DFT results

Rb2MgNpS4 (space group P2/m); r²SCAN+rVV10; E_form: -1.70 eV atom⁻¹
C6H22N4OS3Sn (space group P-1); r²SCAN+rVV10; calculated a_V (lowest direct gap): 0.05 eV; incompressibility K: 18.7 GPa
Bi3Te2S (space group P-3m1); r²SCAN+rVV10; interband ε_2 at 0.5 eV: 14; interband ε_2 at 0.75 eV: 12; interband ε_2 at 1 eV: 12; interband ε_2 at 1.25 eV: 11; interband ε_2 at 1.5 eV: 13; interband ε_2 at 2 eV: 24
SrPd2F6 (space group C2/m); r²SCAN+rVV10; in-plane conduction-band effective mass: 0.58 m0; electron DOS effective mass: 1.7 m0; N_C (300 K): 5.5e+19 cm⁻³; energy difference between the first and second conduction bands: 0.46 eV; hole effective mass: 8.0 m0; in-plane hole effective mass: 7.2 m0